Zn4MgS3Te2 (#160) / HSE03 / calculated minimum vertical band gap: 1.073 eV
CaSrI4 (#10), atomically thin sheet, 2 monolayers / rev-vdW-DF2 / calculated minimum vertical band gap: 3.884 eV